{"formula": "clean c-TaN(100), distorted", "case": "reaction pyridine → C5H4N* + H* (by C-H scission, on the surface's metal atoms), supercell area of 1.54 nm²", "xc": "r²SCAN+rVV10", "remark": "a structure isn't fully relaxed; the ideal slab's distortion is peculiar to this cell", "Bader charge of the reacting Ta atom at the transition state [e]": 2.02, "Bader charge of the reacting C atom at the transition state [e]": 0.17, "Bader charge of the reacting H atom at the transition state [e]": -0.19}